[r²SCAN+rVV10] initially bare Si0.5Ge0.5(100)-p(2×2) with buckled dimers after adsorption of 9.8 Br per nm², surface area of 1.23 nm² per cell (remark: a rebuilt layer, which a real surface needn't reach; one random arrangement of the alloy): q_Ge from Bader analysis, averaged over surface Ge with 1 bonded added Br, after modification = 0.24 e